Simulation summary

PBE run on Ta2WVP4 (P3m1) finished: theoretical band gap = 0.00 eV
PBE run on Fe5Ni3Pt2 (R-3m) finished: density of states within about 0.2 eV of the Fermi level = 1.322 states/eV per atom, spin polarisation near the Fermi level = -77.45 %, largest spin moment on one atom = 2.947 μB